DFT results

- Ge1 Te1 (R3m), polar rhombohedral structure, in compression along [2-1-10], other stresses relaxed: RPBE (remark: not checked against measurements; in r2SCAN an instability sets in before the peak) ideal compressive strength (first peak of the true stress) 12.7 GPa, engineering compressive strain at the peak stress 19 %
- N1 Nb1 (Fm-3m), in compression along [110], other stresses relaxed: PBEsol (remark: not checked against measurements; in r2SCAN the structure is unstable, or nearly so, even before it's strained; earlier instabilities weren't tested) ideal compressive strength (first peak of the true stress) 17.3 GPa, engineering compressive strain at the peak stress 6.5 %
- Ga2 O3 (C2/m), β-gallia-type structure, axes b < c < a, β = 104°, in compression along [001], other stresses relaxed: HSE06 on r2SCAN geometries (remark: not checked against measurements; in r2SCAN an instability sets in before the peak) ideal compressive strength (estimated at r2SCAN's peak strain) 94.5 GPa